DFT results

the reaction Rh(Me-amd)(CO)* → Rh(CO)* + Me-amd* on Rh(111), Me-amd: N,N'-dimethylacetamidinate by rev-vdW-DF2 → length of the breaking Rh-N bond in the transition state 3.58 Å, transition-state imaginary-mode wavenumber with immobile slab atoms, sign dropped 83 1/cm, net charge on the adsorbate at the saddle point (Bader partitioning) -0.44 e, zero-point energy contribution to the forward activation barrier -0.02 eV